Simulation summary

Q: What does GFN1-xTB (tight binding) give for In$_2$AlGaP$_3$As [Pm, #6]?
A: The enthalpy of mixing ΔH$_{mix}$ from the R3m end members In$_2$Ga$_2$P$_3$As and In$_2$Al$_2$P$_3$As is -19.32 meV per atom.